{"formula": "amorphous In-Zn oxide (In:Zn = 1:2)", "case": "O atom (bonded to 2 In and 2 Zn; 2.93 Å from the defect) at an O vacancy (charge +2; the missing O was bonded to 2 In and 2 Zn; nearest metals Zn at 2.2 Å, In at 2.5 Å, In at 2.6 Å, Zn at 2.7 Å and Zn at 3.1 Å)", "xc": "r²SCAN", "remark": "not checked against measurements; a learned potential made the glass; without the cell's charged background, about 0.2 eV higher per unit of positive charge; with the core hole its sign may differ", "initial-state O 1s binding-energy shift (relative to its element's mean in the defect-free film) [eV]": 0.51, "initial-state O 1s binding-energy shift (relative to the same atom without the defect) [eV]": 0.23}
{"formula": "amorphous In-Zn oxide (In:Zn = 1:5)", "case": "O atom (bonded to 2 In and 3 Zn; 2.96 Å from the defect) at interstitial H (charge -1; as H on metal; nearest metals In at 1.8 Å, Zn at 2.7 Å, In at 2.8 Å, Zn at 2.9 Å and Zn at 2.9 Å)", "xc": "r²SCAN", "remark": "not checked against measurements; a learned potential made the glass; usually not the lowest form at this charge; includes a lasting rearrangement of the glass; without the cell's charged background, about 0.2 eV higher per unit of positive charge; with the core hole its sign may differ", "initial-state O 1s binding-energy shift (relative to its element's mean in the defect-free film) [eV]": 0.16, "initial-state O 1s binding-energy shift (relative to the same atom without the defect) [eV]": -0.15}
{"formula": "a-In–Ga–Zn–O with cation ratio In:Ga:Zn = 3:2:1", "case": "O atom (bonded to 3 In; 3.10 Å from the defect) at an O vacancy with one H 2.8 Å away (charge -1; as H on metal; the missing O was bonded to 4 In; the metals nearest to the vacant site are In at 1.7 Å, In at 2.0 Å, In at 2.2 Å, In at 2.4 Å and Ga at 3.4 Å)", "xc": "r²SCAN", "remark": "not checked against measurements; a learned potential made the glass; it may ionize in a larger cell; metals trap two of the electrons, and in HSE06 such forms are almost never as stable as charge +1; without the cell's charged background, about 0.2 eV higher per unit of positive charge; with the core hole its sign may differ", "initial-state O 1s binding-energy shift (relative to its element's mean in the defect-free film) [eV]": -0.54, "initial-state O 1s binding-energy shift (relative to the same atom without the defect) [eV]": -0.13}
{"formula": "amorphous gallium zinc oxide with an atomic Ga:Zn ratio of 1:1", "case": "O atom (bonded to 1 Ga and 2 Zn; 2.97 Å from the defect) at interstitial H (charge +1; as a hydroxyl; nearest metals Ga at 2.4 Å, Ga at 2.4 Å, Zn at 2.5 Å, Zn at 2.6 Å and Zn at 2.9 Å)", "xc": "r²SCAN", "remark": "not checked against measurements; a learned potential made the glass; without the cell's charged background, about 0.2 eV higher per unit of positive charge; with the core hole its sign may differ", "initial-state O 1s binding-energy shift (relative to its element's mean in the defect-free film) [eV]": 0.25, "initial-state O 1s binding-energy shift (relative to the same atom without the defect) [eV]": 0.11}
{"formula": "a-In–Ga–Zn–O with cation ratio In:Ga:Zn = 1:4:1", "case": "O atom (bonded to 2 Ga and 1 Zn; 3.91 Å from the defect) at interstitial H (charge -1; as a hydroxyl; nearest metals Ga at 2.3 Å, Ga at 2.4 Å, Ga at 2.6 Å, Ga at 2.7 Å and Ga at 2.8 Å)", "xc": "r²SCAN", "remark": "not checked against measurements; a learned potential made the glass; metals trap two of the electrons, and in HSE06 such forms are almost never as stable as charge +1; includes a lasting rearrangement of the glass; without the cell's charged background, about 0.2 eV higher per unit of positive charge; with the core hole its sign may differ", "initial-state O 1s binding-energy shift (relative to its element's mean in the defect-free film) [eV]": 0.02, "initial-state O 1s binding-energy shift (relative to the same atom without the defect) [eV]": -0.02}
{"formula": "amorphous indium gallium oxide with an atomic In:Ga ratio of 1:1", "case": "O atom (bonded to 1 In and 2 Ga; 2.39 Å from the defect) at interstitial H (charge +1; as a hydroxyl; nearest metals In at 2.5 Å, Ga at 2.5 Å, Ga at 2.7 Å, Ga at 3.1 Å and Ga at 3.1 Å)", "xc": "r²SCAN", "remark": "not checked against measurements; a learned potential made the glass; includes a lasting rearrangement of the glass; without the cell's charged background, about 0.2 eV higher per unit of positive charge; with the core hole its sign may differ", "initial-state O 1s binding-energy shift (relative to its element's mean in the defect-free film) [eV]": -0.36, "initial-state O 1s binding-energy shift (relative to the same atom without the defect) [eV]": -0.02}
{"formula": "amorphous indium gallium oxide with an atomic In:Ga ratio of 3:1", "case": "O atom (bonded to 4 In; 2.93 Å from the defect) at an O vacancy holding one H (charge +1; as H on metal; the missing O was bonded to 4 In; nearest metals In at 2.2 Å, In at 2.3 Å, In at 2.3 Å, In at 2.4 Å and In at 3.6 Å)", "xc": "r²SCAN", "remark": "not checked against measurements; a learned potential made the glass; without the cell's charged background, about 0.2 eV higher per unit of positive charge; with the core hole its sign may differ", "initial-state O 1s binding-energy shift (relative to its element's mean in the defect-free film) [eV]": 0.23, "initial-state O 1s binding-energy shift (relative to the same atom without the defect) [eV]": 0.09}
{"formula": "amorphous In-Ga-Zn oxide (In:Ga:Zn = 2:3:1)", "case": "O atom (neighbours Ga at 1.86 Å (which has 4 O), Ga at 1.87 Å (4 O), In at 2.20 Å (6 O)), defect-free, quenched sample 6", "xc": "r²SCAN", "remark": "not checked against measurements; a learned potential made the glass", "initial-state O 1s binding-energy shift (relative to its element's mean in the defect-free film) [eV]": 0.46}
{"formula": "amorphous gallium zinc oxide with an atomic Ga:Zn ratio of 5:1", "case": "O atom (bonded to 2 Ga and 1 Zn; to 2 Ga and 2 Zn without the defect; 2.08 Å from the defect) at an O vacancy (charge 0; the missing O was bonded to 3 Ga; nearest metals Ga at 1.5 Å, Ga at 1.6 Å, Ga at 2.2 Å, Ga at 3.1 Å and Zn at 3.5 Å)", "xc": "r²SCAN", "remark": "not checked against measurements; a learned potential made the glass; with the core hole its sign may differ", "initial-state O 1s binding-energy shift (relative to its element's mean in the defect-free film) [eV]": 0.33, "initial-state O 1s binding-energy shift (relative to the same atom without the defect) [eV]": 0.13}
{"formula": "amorphous InGaZnO4 of low density (5.53 g/cm³)", "case": "O atom (bonded to 1 In and 2 Ga; 3.24 Å from the defect) at an O vacancy (charge 0; the missing O was bonded to 2 In and 2 Ga; nearest metals Ga at 1.8 Å, In at 1.9 Å, Ga at 2.4 Å, In at 2.6 Å and Ga at 3.4 Å)", "xc": "r²SCAN", "remark": "not checked against measurements; a learned potential made the glass; with the core hole its sign may differ", "initial-state O 1s binding-energy shift (relative to its element's mean in the defect-free film) [eV]": -0.27, "initial-state O 1s binding-energy shift (relative to the same atom without the defect) [eV]": -0.27}
{"formula": "a-In–Ga–Zn–O with cation ratio In:Ga:Zn = 3:1:1", "case": "O atom (bonded to 2 In and 1 Ga; 3.58 Å from the defect) at an O vacancy (charge +2; the missing O was bonded to 3 In and 1 Zn; nearest metals Zn at 2.1 Å, In at 2.3 Å, In at 2.4 Å, In at 2.6 Å and Ga at 3.8 Å)", "xc": "r²SCAN", "remark": "not checked against measurements; a learned potential made the glass; without the cell's charged background, about 0.2 eV higher per unit of positive charge; with the core hole its sign may differ", "initial-state O 1s binding-energy shift (relative to its element's mean in the defect-free film) [eV]": 0.44, "initial-state O 1s binding-energy shift (relative to the same atom without the defect) [eV]": 0.29}
{"formula": "a-In–Ga–Zn–O with cation ratio In:Ga:Zn = 4:1:1", "case": "O atom (bonded to 3 In; 2.96 Å from the defect) at an O vacancy holding one H (charge +1; as H on metal; the missing O was bonded to 2 In and 1 Ga; nearest metals Ga at 1.7 Å, In at 2.4 Å, In at 2.6 Å, In at 3.3 Å and In at 3.6 Å)", "xc": "r²SCAN", "remark": "not checked against measurements; a learned potential made the glass; without the cell's charged background, about 0.2 eV higher per unit of positive charge; with the core hole its sign may differ", "initial-state O 1s binding-energy shift (relative to its element's mean in the defect-free film) [eV]": -0.32, "initial-state O 1s binding-energy shift (relative to the same atom without the defect) [eV]": -0.07}
{"formula": "a-In–Ga–Zn–O with cation ratio In:Ga:Zn = 2:1:3", "case": "O atom (bonded to 1 Ga and 3 Zn; 2.79 Å from the defect) at interstitial H (charge -1; as H on metal; nearest metals Ga at 1.6 Å, In at 2.1 Å, In at 2.9 Å, Zn at 3.4 Å and Ga at 3.7 Å)", "xc": "r²SCAN", "remark": "not checked against measurements; a learned potential made the glass; usually not the lowest form at this charge; includes a lasting rearrangement of the glass; without the cell's charged background, about 0.2 eV higher per unit of positive charge; with the core hole its sign may differ", "initial-state O 1s binding-energy shift (relative to its element's mean in the defect-free film) [eV]": 0.76, "initial-state O 1s binding-energy shift (relative to the same atom without the defect) [eV]": 0.04}
{"formula": "amorphous Ga2O3", "case": "O atom (bonded to 3 Ga; 2.72 Å from the defect) at interstitial H (charge +1; as a hydroxyl; nearest metals Ga at 2.4 Å, Ga at 2.5 Å, Ga at 2.8 Å, Ga at 3.0 Å and Ga at 3.1 Å)", "xc": "r²SCAN", "remark": "not checked against measurements; a learned potential made the glass; includes a lasting rearrangement of the glass; without the cell's charged background, about 0.2 eV higher per unit of positive charge; with the core hole its sign may differ", "initial-state O 1s binding-energy shift (relative to its element's mean in the defect-free film) [eV]": -0.09, "initial-state O 1s binding-energy shift (relative to the same atom without the defect) [eV]": 0.15}
{"formula": "amorphous indium gallium oxide with an atomic In:Ga ratio of 2:1", "case": "O atom (bonded to 4 In; to 3 In without the defect; 3.23 Å from the defect) at an O vacancy with one H 4.1 Å away (charge -1; as H on metal; the missing O was bonded to 1 In and 2 Ga; the metals nearest to the vacant site are In at 1.6 Å, In at 1.6 Å, In at 2.9 Å, In at 3.2 Å and Ga at 3.5 Å)", "xc": "r²SCAN", "remark": "not checked against measurements; a learned potential made the glass; metals trap two of the electrons, and in HSE06 such forms are almost never as stable as charge +1; without the cell's charged background, about 0.2 eV higher per unit of positive charge; with the core hole its sign may differ", "initial-state O 1s binding-energy shift (relative to its element's mean in the defect-free film) [eV]": -0.09, "initial-state O 1s binding-energy shift (relative to the same atom without the defect) [eV]": -0.27}
{"formula": "amorphous indium gallium oxide with an atomic In:Ga ratio of 1:5", "case": "O atom (bonded to 3 Ga; 3.39 Å from the defect) at an O vacancy (charge 0; the missing O was bonded to 4 Ga; nearest metals Ga at 1.9 Å, Ga at 1.9 Å, Ga at 2.4 Å, Ga at 2.8 Å and Ga at 3.1 Å)", "xc": "r²SCAN", "remark": "not checked against measurements; a learned potential made the glass; includes a lasting rearrangement of the glass; with the core hole its sign may differ", "initial-state O 1s binding-energy shift (relative to its element's mean in the defect-free film) [eV]": -0.79, "initial-state O 1s binding-energy shift (relative to the same atom without the defect) [eV]": -0.70}
{"formula": "a-In–Ga–Zn–O with cation ratio In:Ga:Zn = 10:1:1", "case": "O atom (bonded to 4 In; to 3 In without the defect; 3.32 Å from the defect) at an O vacancy holding one H (charge +1; as H on metal; the missing O was bonded to 2 In and 1 Ga; nearest metals Ga at 2.0 Å, In at 2.3 Å, In at 2.7 Å, Zn at 3.7 Å and Ga at 3.8 Å)", "xc": "r²SCAN", "remark": "not checked against measurements; a learned potential made the glass; without the cell's charged background, about 0.2 eV higher per unit of positive charge; with the core hole its sign may differ", "initial-state O 1s binding-energy shift (relative to its element's mean in the defect-free film) [eV]": -0.35, "initial-state O 1s binding-energy shift (relative to the same atom without the defect) [eV]": -0.03}
{"formula": "amorphous indium gallium oxide with an atomic In:Ga ratio of 1:2", "case": "O atom (bonded to 2 In and 1 Ga; 3.34 Å from the defect) at interstitial H (charge -1; as H on metal; nearest metals Ga at 1.7 Å, In at 1.9 Å, Ga at 3.0 Å, Ga at 3.3 Å and In at 3.3 Å)", "xc": "r²SCAN", "remark": "not checked against measurements; a learned potential made the glass; usually not the lowest form at this charge; without the cell's charged background, about 0.2 eV higher per unit of positive charge; with the core hole its sign may differ", "initial-state O 1s binding-energy shift (relative to its element's mean in the defect-free film) [eV]": -0.21, "initial-state O 1s binding-energy shift (relative to the same atom without the defect) [eV]": 0.21}
{"formula": "amorphous indium zinc oxide with an atomic In:Zn ratio of 1:3", "case": "O atom (bonded to 1 In and 3 Zn; 3.19 Å from the defect) at an O vacancy holding one H (charge +1; as H on metal; the missing O was bonded to 4 Zn; nearest metals Zn at 1.9 Å, Zn at 2.0 Å, Zn at 2.0 Å, Zn at 3.0 Å and Zn at 3.5 Å)", "xc": "r²SCAN", "remark": "not checked against measurements; a learned potential made the glass; without the cell's charged background, about 0.2 eV higher per unit of positive charge; with the core hole its sign may differ", "initial-state O 1s binding-energy shift (relative to its element's mean in the defect-free film) [eV]": 0.08, "initial-state O 1s binding-energy shift (relative to the same atom without the defect) [eV]": 0.10}
{"formula": "amorphous In2O3 (a-In2O3)", "case": "O atom (bonded to 3 In; 3.56 Å from the defect) at an O vacancy with one H 2.8 Å away (charge -1; as H on metal; the missing O was bonded to 4 In; the metals nearest to the vacant site are In at 1.8 Å, In at 2.1 Å, In at 2.1 Å, In at 2.6 Å and In at 3.7 Å)", "xc": "r²SCAN", "remark": "not checked against measurements; a learned potential made the glass; it may ionize in a larger cell; metals trap two of the electrons, and in HSE06 such forms are almost never as stable as charge +1; without the cell's charged background, about 0.2 eV higher per unit of positive charge; with the core hole its sign may differ", "initial-state O 1s binding-energy shift (relative to its element's mean in the defect-free film) [eV]": -0.34, "initial-state O 1s binding-energy shift (relative to the same atom without the defect) [eV]": -0.16}
{"formula": "amorphous indium zinc oxide with an atomic In:Zn ratio of 1:1", "case": "O atom (bonded to 2 In and 2 Zn; 3.14 Å from the defect) at an O vacancy with one H 2.2 Å away (charge -1; as H on metal; the missing O was bonded to 2 In and 1 Zn; the metals nearest to the vacant site are Zn at 1.7 Å, In at 1.7 Å, In at 1.9 Å, Zn at 3.1 Å and Zn at 3.5 Å)", "xc": "r²SCAN", "remark": "not checked against measurements; a learned potential made the glass; it may ionize in a larger cell; metals trap two of the electrons, and in HSE06 such forms are almost never as stable as charge +1; without the cell's charged background, about 0.2 eV higher per unit of positive charge; with the core hole its sign may differ", "initial-state O 1s binding-energy shift (relative to its element's mean in the defect-free film) [eV]": -0.32, "initial-state O 1s binding-energy shift (relative to the same atom without the defect) [eV]": -0.09}
{"formula": "a-In–Ga–Zn–O with cation ratio In:Ga:Zn = 2:1:2", "case": "O atom (bonded to 1 In and 2 Ga; 3.32 Å from the defect) at an O vacancy (charge +2; the missing O was bonded to 2 In, 1 Ga and 1 Zn; nearest metals Ga at 1.6 Å, Zn at 1.9 Å, In at 2.5 Å, In at 2.7 Å and In at 3.3 Å)", "xc": "r²SCAN", "remark": "not checked against measurements; a learned potential made the glass; includes a lasting rearrangement of the glass; without the cell's charged background, about 0.2 eV higher per unit of positive charge; with the core hole its sign may differ", "initial-state O 1s binding-energy shift (relative to its element's mean in the defect-free film) [eV]": 0.17, "initial-state O 1s binding-energy shift (relative to the same atom without the defect) [eV]": -0.38}
{"formula": "a-In–Ga–Zn–O with cation ratio In:Ga:Zn = 1:2:1", "case": "O atom (bonded to 2 In and 1 Zn; 3.02 Å from the defect) at an O vacancy holding one H (charge +1; as H on metal; the missing O was bonded to 1 In and 2 Ga; nearest metals Ga at 1.9 Å, In at 2.1 Å, Ga at 2.4 Å, Zn at 2.8 Å and In at 3.6 Å)", "xc": "r²SCAN", "remark": "not checked against measurements; a learned potential made the glass; without the cell's charged background, about 0.2 eV higher per unit of positive charge; with the core hole its sign may differ", "initial-state O 1s binding-energy shift (relative to its element's mean in the defect-free film) [eV]": -0.33, "initial-state O 1s binding-energy shift (relative to the same atom without the defect) [eV]": 0.10}
{"formula": "amorphous Ga-Zn oxide (Ga:Zn = 1:5)", "case": "O atom (bonded to 5 Zn; to 4 Zn without the defect; 4.00 Å from the defect) at an O vacancy holding one H (charge -1; as H on metal; the missing O was bonded to 4 Zn; nearest metals Zn at 1.9 Å, Zn at 2.0 Å, Zn at 2.1 Å, Zn at 2.2 Å and Zn at 3.4 Å)", "xc": "r²SCAN", "remark": "not checked against measurements; a learned potential made the glass; it may ionize in a larger cell; metals trap two of the electrons, and in HSE06 such forms are almost never as stable as charge +1; without the cell's charged background, about 0.2 eV higher per unit of positive charge; with the core hole its sign may differ", "initial-state O 1s binding-energy shift (relative to its element's mean in the defect-free film) [eV]": -0.21, "initial-state O 1s binding-energy shift (relative to the same atom without the defect) [eV]": -0.13}